First-principles data

fluorite-type HoH₂ by r2SCAN => shortest Ho–H distance 2.23 Å
Fr2Pb(NO3)2Cl2 (space group I41/amd) by r2SCAN => shortest N–O distance 1.24 Å, shortest Pb–O distance 2.77 Å, shortest Pb–Cl distance 2.90 Å, shortest Fr–O distance 3.23 Å
Na₂RhP₂ (space group P4/mbm) by r2SCAN => nearest-neighbour P–P distance 2.22 Å, shortest Rh–P distance 2.35 Å, shortest Na–P distance 2.86 Å
Pu₂Br₄Cl (space group R-3m) by r2SCAN+rVV10 => shortest Pu–Cl distance 2.74 Å, shortest Pu–Br distance 3.05 Å
LaIn₂Sb₂ (space group Cmcm) by r2SCAN+rVV10 => shortest In–Sb distance 3.10 Å, nearest-neighbour Sb–Sb distance 3.10 Å, nearest-neighbour In–In distance 3.13 Å, shortest La–Sb distance 3.28 Å
Ba3TiTa4O15 (space group P4/mbm) by r2SCAN => shortest Ta–O distance 1.90 Å, shortest Ti–O distance 1.96 Å, shortest Ba–O distance 2.78 Å
NbW₃Mo₆ (space group P2₁/m) by r2SCAN => nearest-neighbour Mo–Mo distance 2.70 Å, shortest W–Mo distance 2.70 Å, shortest Nb–Mo distance 2.76 Å
Gd₃Lu₅O₁₂ (space group P1) by r2SCAN => shortest Lu–O distance 2.19 Å, shortest Gd–O distance 2.25 Å
Sc₂Rh₅SnGe₂ (space group P4/mbm) by r2SCAN => shortest Rh–Ge distance 2.45 Å, shortest Sc–Ge distance 2.70 Å, shortest Rh–Sn distance 2.76 Å
beta-LiVO(AsO₄) by r2SCAN+U => shortest V–O distance 1.64 Å, shortest As–O distance 1.67 Å, shortest Li–O distance 2.01 Å
Y₂NiSb₄ (space group P-4m2) by r2SCAN+rVV10 => shortest Ni–Sb distance 2.46 Å, nearest-neighbour Sb–Sb distance 3.04 Å, shortest Y–Ni distance 3.07 Å
CaPbHgO4 (space group P2/m) by r2SCAN => shortest Pb–O distance 2.14 Å, shortest Hg–O distance 2.30 Å, shortest Ca–O distance 2.33 Å
La2(HPO3)3·2H2O (space group P-1) by r2SCAN => shortest H–O distance 0.96 Å, shortest H–P distance 1.40 Å, shortest P–O distance 1.51 Å, shortest La–O distance 2.40 Å
Ta₃RuPt₂ (space group Pmma) by r2SCAN => shortest Ta–Ru distance 2.71 Å, nearest-neighbour Pt–Pt distance 2.76 Å
Ba3BiAs (space group P21/c) by r2SCAN+rVV10 => shortest Ba–As distance 3.19 Å, shortest Ba–Bi distance 3.53 Å
Pa(SO4)2Cl (space group P-3m1) by r2SCAN => shortest S–O distance 1.42 Å, shortest Pa–O distance 2.24 Å, shortest Pa–Cl distance 2.77 Å
Sr₃SnBi₃ (space group Pnma) by r2SCAN+rVV10 => shortest Sn–Bi distance 2.97 Å, shortest Sr–Bi distance 3.39 Å
CaMo(PO₄)₂ (space group C2/m) by r2SCAN+U => shortest P–O distance 1.50 Å, shortest Mo–O distance 1.96 Å, shortest Ca–O distance 2.33 Å
LaRuPdGe₂ (space group I-4m2) by r2SCAN => shortest Pd–Ge distance 2.48 Å, shortest Ru–Ge distance 2.48 Å, shortest La–Ge distance 3.27 Å
NbNi₂B₄ (space group Immm) by r2SCAN => nearest-neighbour B–B distance 1.76 Å, shortest Ni–B distance 2.06 Å, shortest Nb–B distance 2.39 Å
CsK₂AlAs₂ (space group Ibam) by r2SCAN+rVV10 => shortest Al–As distance 2.54 Å, shortest K–As distance 3.25 Å, nearest-neighbour Cs–Cs distance 3.40 Å
ScSnF₅ (space group Immm) by r2SCAN => shortest Sc–F distance 1.99 Å, shortest Sn–F distance 2.30 Å
MgGa₂I₈ (space group C2/m) by r2SCAN+rVV10 => shortest Ga–I distance 2.51 Å, shortest Mg–I distance 2.90 Å
Zr6InAl (space group Pm-3) by r2SCAN => nearest-neighbour Zr–Zr distance 2.77 Å, shortest Zr–Al distance 3.12 Å, shortest Zr–In distance 3.13 Å
SrRh3Sb2 (space group C2/m) by r2SCAN => shortest Rh–Sb distance 2.53 Å, shortest Sr–Sb distance 3.21 Å
Na2ScInSi4O12 (space group C2) by r2SCAN => shortest Si–O distance 1.59 Å, shortest Sc–O distance 2.01 Å, shortest In–O distance 2.08 Å, shortest Na–O distance 2.37 Å
RbNp(PO₄)₂ (space group P-3) by r2SCAN => shortest P–O distance 1.48 Å, shortest Np–O distance 2.14 Å, shortest Rb–O distance 3.11 Å
Nb₂V₃Ga (space group R-3m) by r2SCAN => nearest-neighbour V–V distance 2.45 Å, shortest V–Ga distance 2.59 Å, shortest Nb–Ga distance 2.88 Å
La₆ReO₁₂ (space group R-3) by r2SCAN => shortest Re–O distance 1.95 Å, shortest La–O distance 2.33 Å
La21Fe8Si7C12 (space group Fm-3m) by r2SCAN => shortest Fe–C distance 1.89 Å, shortest La–C distance 2.60 Å, shortest La–Si distance 3.25 Å
ScMnZn17 (space group R3m) by r2SCAN => nearest-neighbour Zn–Zn distance 2.46 Å, shortest Mn–Zn distance 2.85 Å, shortest Sc–Zn distance 3.05 Å
Cd₂MnI₆ (space group P-31m) by r2SCAN+U+rVV10 => shortest Mn–I distance 2.93 Å, shortest Cd–I distance 2.99 Å